{"compound": "potassium gallium tin oxide (KGa9Sn2O16)", "space_group": "R-3m, #166", "system": "(0001) surface", "method": "r2SCAN meta-GGA", "ionization potential [eV]": 4.66}
{"compound": "Al12 Ga6 Ti6 V1 Zn3", "space_group": "R-3, #148", "method": "r2SCAN meta-GGA", "shear modulus [GPa]": 68, "Young's modulus [GPa]": 170}